O-O bond scission in adsorbed O2 to give 2 O* on Ru(10-15) precovered by 8.9 O nm⁻², slab cell with a surface area of 1.35 nm² / harmonic transition-state theory on r²SCAN+rVV10//rev-vdW-DF2 (remark: the same calculation in rev-vdW-DF2 missed its lab check on clean surfaces' barriers; the layer rearranges into a higher form than its reference, and a lower one may exist; the search may have missed a lower arrangement of the layer; any barrier to entering the layer is left out) / log10 of the probability of reaction per impinging gas molecule at 300 °C, provided the layer does not block it 0.0
decomposition of adsorbed Mo(N(CH3)2)4 to adsorbed Mo(CH3NCH2)(N(CH3)2)3 and adsorbed H on molybdenum (110) precovered with 9.1 carbon atoms per square nanometer, slab cell with a surface area of 1.75 nm² / harmonic transition-state theory on r²SCAN+rVV10//rev-vdW-DF2 (remark: the same calculation in rev-vdW-DF2 missed its lab check on clean surfaces' barriers; the layer has a lower arrangement that the search missed; the surface itself rearranges; counts from the reactant's rearranged layer; may include a further rebuilding of the surface) / log10 of the probability of reaction per impinging gas molecule at 300 °C, provided the layer does not block it 0.0
reaction Rh(cod)(Cp)* → Rh(cod)* + (Cp)* on Rh(111) precovered with 3.8 NH per nm², 1.57 nm² cell, cod: 1,5-cyclooctadiene / harmonic transition-state theory on RPBE//rev-vdW-DF2 (remark: any barrier to entering the layer is left out; only an estimate, as no saddle converged; may be too fast, as any rise to the separated fragments isn't counted) / log10 of the probability of reaction per impinging gas molecule at 300 °C, provided the layer does not block it -17.4